Calculated properties

formula	space group	system	method	remark	result
GeSiO4	No. 82	-	r2SCAN	-	highest mode slope -8.7 cm-1/GPa; highest mode Gruneisen parameter -0.23; least Gruneisen parameter of modes from 50 cm-1 -0.23; bulk modulus 27 GPa
Rb5Au3O2	Pbam	at 300 K	r2SCAN+rVV10	-	lattice thermal conductivity within one 100 nm grain (a) 0.39 W/(m K); lattice thermal conductivity within one 100 nm grain (b) 0.42 W/(m K); lattice thermal conductivity within one 100 nm grain (c) 0.48 W/(m K)
BiSb3Te6	No. 8	-	HSE06 + SOC	-	undoped Seebeck coefficient with scattering by density of states (300 K) -148 μV/K; undoped Seebeck coefficient with scattering by density of states (600 K) -93 μV/K; undoped Seebeck coefficient with scattering by density of states (900 K) -80 μV/K
bismuth gallium selenide BiGaSe3	No. 40	free carriers (electrons)	r2SCAN + SOC	-	highest power factor over relaxation time (with a coefficient of at least 100 microvolt per K, 300 K) 4.6 ×10¹⁰ W/(m K² s)
thallium palladium selenide Tl2PdSe2	No. 55	-	r2SCAN + SOC	The undoped crystal's own electrons and holes change the coefficient by 10 μV/K or more up to 10²⁰ per cm³ at 300 K, up to 10²⁰ at 600 K and up to 10²¹ at 900 K, and the second set's often at heavier doping and lower temperature too. Those values, of which some even have their sign reversed, hang on the overlap, and on giving electrons and holes the same relaxation time. r2SCAN can close a real gap. HSE06 gives these bands a gap of 0.11 eV	undoped conductivity over relaxation time (c, 300 K) 17 ×10¹⁸ per Ω m s; undoped conductivity over relaxation time (c, 600 K) 22 ×10¹⁸ per Ω m s; undoped conductivity over relaxation time (c, 900 K) 31 ×10¹⁸ per Ω m s
lithium trihydrogen selenite	No. 7	-	r2SCAN	-	rms displacement along one axis at 298 K (Li) 0.145 Å; rms displacement along one axis at 298 K (H) 0.161 Å; rms displacement along one axis at 298 K (Se) 0.105 Å; rms displacement along one axis at 298 K (O) 0.130 Å
Sr2InTaO6	Fm-3m	electrons	HSE06 + SOC	-	highest power factor over relaxation time (300 K) 17 ×10¹⁰ W/(m K² s); highest power factor over relaxation time (600 K) 37 ×10¹⁰ W/(m K² s); highest power factor over relaxation time (900 K) 47 ×10¹⁰ W/(m K² s)
BaSrCaSeO6	No. 216	free carriers (electrons)	r2SCAN + SOC	-	highest power factor over relaxation time (300 K) 7.8 ×10¹⁰ W/(m K² s); highest power factor over relaxation time (600 K) 23 ×10¹⁰ W/(m K² s); highest power factor over relaxation time (900 K) 37 ×10¹⁰ W/(m K² s)
ZnGaON	No. 26	at 600 K	r2SCAN	-	cubic forces at classical thermal displacements percent of harmonic 25; four phonon percent of heat carrying phonons scattering 14; tunnelling percent of conductivity 2
Ag5AsSe4	No. 1	-	r2SCAN + SOC	The undoped crystal's own electrons and holes change the coefficient by 10 μV/K or more up to 10¹⁸ per cm³ at 900 K, and the second set's often at heavier doping and lower temperature too. Those values hang on the gap, and on giving electrons and holes the same relaxation time. r2SCAN usually makes a gap too narrow. HSE06 gives these bands a gap of 1.52 eV	undoped conductivity over relaxation time (best conducting, 600 K) 0.00034 ×10¹⁸ per Ω m s; undoped conductivity over relaxation time (best conducting, 900 K) 0.019 ×10¹⁸ per Ω m s; undoped conductivity over relaxation time (second, 600 K) 0.00021 ×10¹⁸ per Ω m s; undoped conductivity over relaxation time (second, 900 K) 0.012 ×10¹⁸ per Ω m s; undoped conductivity over relaxation time (third, 600 K) 0.00016 ×10¹⁸ per Ω m s; undoped conductivity over relaxation time (third, 900 K) 0.0096 ×10¹⁸ per Ω m s
B8O	No. 8	at 300 K	r2SCAN	-	median free path (heat carriers) 410 nm; median speed (heat carriers) 8.2 km/s; median lifetime (heat carriers) 45 ps
CaP2N4	No. 9	-	r2SCAN	-	largest Pockels coefficient 2.16 pm/V; largest n3r 18.8 pm/V; largest n3r over the permittivity along the field 1.95 pm/V